r²SCAN gives the (110) surface of Fe6Co [I4/mmm] (7.9 Å film) a net magnetic moment of 2.63 μB per atom.